Calculated properties

clean (001) face of HfO₂ in the monoclinic phase, B atom (bonded to 4 H and B; 1.8 Å above the adsorbate-free surface's top heavy atom) of intact adsorbed B2H6, adsorbed at a surface density of 0.95 × 10¹⁴ per cm²
functional: r²SCAN ΔSCF on r²SCAN+rVV10 geometries
remark: its lab check passed, but had no case like this; the surface is metastable, as it has a lower form; at best metastable, as a reacted form is lower; a bond of the surface opens
core-level B 1s binding energy (from the vacuum level of the adsorbate-free surface, calibrated to one measured line): 196.35 eV